| Formula | Symmetry | System | Theory | Remark | Result |
|---|---|---|---|---|---|
| YCo2Ge2 | I4/mmm | (001) surface | r2SCAN meta-GGA | on the Y side of (001), next to Ge and Y | activation barrier Ea for H2(ads) dissociation calculated with the r2SCAN functional 0.47 eV; r2SCAN H2(g) dissociative chemisorption barrier 0.33 eV; transition-state (TS) energy for H2 splitting at the r2SCAN level 0.33 eV |
| La2ZnBi4 intermetallic | P-4m2, #115 | (112) face | r2SCAN meta-GGA | on (112), next to Bi, La and Zn | activation barrier Ea for H2(ads) dissociation calculated with the r2SCAN functional 0.76 eV; r2SCAN H2(g) dissociative chemisorption barrier 0.606 eV; r2SCAN dissociative adsorption energy of H2 (adjacent fragments) 0.31 eV; transition-state (TS) energy for H2 splitting at the r2SCAN level 0.61 eV |
| Y5Ge2O12 | C2/m, #12 | (11-2) face | r2SCAN meta-GGA | on (11−2), nearest to O and Y | activation barrier Ea for H2(ads) dissociation calculated with the r2SCAN functional 0.35 eV; r2SCAN H2(g) dissociative chemisorption barrier 0.23 eV; transition-state (TS) energy for H2 splitting at the r2SCAN level 0.23 eV |
| Fe3GaSi2 | P6/mmm | (10-10) surface | r2SCAN meta-GGA | on the FeGa side of (10−10), next to Fe | activation barrier Ea for H2(ads) dissociation calculated with the r2SCAN functional 0.14 eV |